DFT results

DFT (r2SCAN) predicts that Y₅ZrRh₆ [Immm] has a field gradient Vzz (Zr) of 0.49 ×10²¹ V/m², a field gradient's asymmetry (Zr) of 0.36, a quadrupole coupling size (Zr) of 2.10 MHz and a highest NQR line (Zr) of 0.614 MHz.

r²SCAN+rVV10 predicts that BaLaAgS₃ [C2/m] has a hole mass (along b) of 0.47 m_e, a hole mass (along c) of 0.76 m_e and a hole mass (normal to the bc plane) of 45 m_e.